| crystal | system | functional | remark | ΔrE for separately adsorbed species [eV] |
|---|---|---|---|---|
| the reaction Ru(CO)2* → Ru(CO)* + CO* on Ru(0001) precovered with 3.9 N per nm² | 1.02 nm² cell | RPBE//rev-vdW-DF2 | this method puts whole depositions too far uphill; the search may have missed a lower arrangement of the layer | 0.27 |